Task: estimate the HSE result for Sb on the W site in MnWN2 (space group P63/mmc) (1/8 substitution) (remark: doubtful: the cells may be in different spin or electronic states, so their differences needn't come from the stated change).
Answer: density of states within about 0.4 eV of the Fermi level 0.198 states/eV per atom, spin polarisation near the Fermi level 36.21 %, net spin moment of the cell 28.86 μB and largest spin moment on one atom 3.692 μB

Task: estimate the r²SCAN result for La6CN2O3 (space group C2/m).
Answer: density of states within about 0.4 eV of the Fermi level 0.247 states/eV per atom

Task: estimate the GGA-PBEsol result for ZrTi2Pt4Si4 (space group Imm2).
Answer: density of states within about 0.4 eV of the Fermi level 0.472 states/eV per atom, shear modulus (Hill average) 84.75 GPa, Young's modulus (Hill average) 222.8 GPa, highest zone-centre vibration of the computed cell 488.6 cm⁻¹, energy of mixing from Zr3Pt4Si4 and Ti3Pt4Si4 in the Immm structure 28.75 meV/atom and Poisson's ratio (Hill average) 0.315

Task: estimate the GGA-PBEsol result for Mn2Rh3Ge (space group P-3m1).
Answer: density of states within about 0.4 eV of the Fermi level 0.418 states/eV per atom, spin polarisation near the Fermi level 37.78 % and largest spin moment on one atom 3.655 μB

Q: What does HSE give for SrTiIr (space group P4/nmm)?
A: The density of states within about 0.4 eV of the Fermi level is 0.713 states/eV per atom.

Q: What does HISS give for Si substituting for Ga (9-fold site) in LaPt6Ga4 (space group P-6m2) (1 in 12)?
A: The density of states within about 0.4 eV of the Fermi level is 0.327 states/eV per atom.

Task: estimate the MS-B86bl result for a neutral vacancy on the Ag sublattice (14-fold site) in Pd4Ag3Te (space group I4/mmm) (32-site supercell).
Answer: density of states within about 0.4 eV of the Fermi level 0.456 states/eV per atom

Task: estimate the HSE result for Pt on the Pd site (9-fold site) in CaPd4Al6 (space group P-6m2) (1/12 substitution).
Answer: density of states within about 0.4 eV of the Fermi level 0.286 states/eV per atom

Q: What does WC give for a neutral native Zn interstitial in Sc3Co2Zn3 (space group P-62m) (24-site supercell)?
A: The density of states within about 0.4 eV of the Fermi level is 0.754 states/eV per atom.

Q: What does rVV10 give for a neutral Pt-on-Zr antisite defect (site 1 of 2) in Zr2SnPtSe8 (space group P3m1) (36-site supercell)?
A: The density of states within about 0.4 eV of the Fermi level is 0.209 states/eV per atom.

Task: estimate the GGA-PBEsol result for ZrSc3Ir6In4 (space group Pm).
Answer: density of states within about 0.4 eV of the Fermi level 0.581 states/eV per atom and energy of mixing from Sc2Ir3In2 and Zr2Ir3In2 in the R3m structure 3.930 meV/atom

Task: estimate the optB88-vdW result for Ce on the Nb site (4-fold site) in tetragonal Nb4N3 (5% Ce doping).
Answer: density of states within about 0.4 eV of the Fermi level 0.523 states/eV per atom

Task: estimate the r²SCAN result for YNi6Ge6 (space group P-31m).
Answer: density of states within about 0.4 eV of the Fermi level 0.522 states/eV per atom

Q: What does GGA-PBEsol give for Ag substituting for Au in BaAuZn2Ge (space group I4mm) (1 in 5)?
A: The density of states within about 0.4 eV of the Fermi level is 0.385 states/eV per atom.

Q: What does HSE give for Hf on the Sc site (next to 6 S) in Sc4SeS3 (space group Pm-3m) (1/16 substitution)?
A: The density of states within about 0.4 eV of the Fermi level is 0.446 states/eV per atom.

Task: estimate the LDA result for Pu2Ni2Sn (space group P4/mbm) (remark: not the ground state).
Answer: density of states within about 0.4 eV of the Fermi level 2.731 states/eV per atom, spin polarisation near the Fermi level 77.36 % and largest spin moment on one atom 4.897 μB